Calculated properties

compound, system, method, remark, net Cu growth per cycle (400 °C) [atoms/nm²]
"thermal atomic layer deposition of Cu on Cu(111) using [CuI]3, NH3 and H2, pulsed in that order", "doses: 10 Pa for 2 s then 100 Pa for 10 s then 100 Pa for 10 s, with 5 s purges", a mean-field microkinetic model on optB88-vdW//rev-vdW-DF2 (worse than guessing on published processes), "this model missed its lab check; growth may be false or begin too cold, as the functionals may put it too far downhill; unlimited, CVD-like growth from an endless supply of gas", 4.8